r2SCAN+rVV10 gives C8H7CoN3O2S2(010) surface (P-1, triclinic) (top layer H (out of HN), then H, S, a half layer of C, H (out of CH2), CHO (out of C3HO), 2 C (out of C3HO), N, CH (out of CH2), a half layer of C, H, N (out of HN) and CS) a surface energy γ of 0.22 J/m^2. r2SCAN meta-GGA gives EuAu2Si2(101) surface (I4/mmm, tetragonal) (top layer a half layer of Eu, then Au) a surface energy γ of 1.03 J/m^2. r2SCAN meta-GGA predicts that AgHg2GaS4(110) surface (I-42m, tetragonal) (top layer a half layer of Hg, then S) has a surface energy γ of 0.34 J/m^2. r2SCAN meta-GGA predicts that the (100) facet of white tin (tin) (top layer Sn, then Sn) has a surface energy γ of 0.50 J/m^2. Measurements on Sn (I41/amd) find a mean surface energy of 0.68 J/m² (at the melting point).